a free-standing (001) film of 6 cation layers cut from polar orthorhombic (Pca21) HfO2, polar axis c, 1×2 cell, with 1 × (F⁻ added on the positive face and O replaced by F on the negative face) per 52 Å² cell / r2SCAN+rVV10 (remark: not checked against measurements; includes the effect of the field from its faces' net charge) / surface excess stress per side of the slab, parallel to the 5.01 Å cell axis (negative if compressive): -0.26 N/m / surface excess stress per side of the slab, at right angles to the 5.01 Å cell axis (negative if compressive): 1.58 N/m / magnitude of the excess stress σxy per face (x along the 5.01 Å cell edge): 0.89 N/m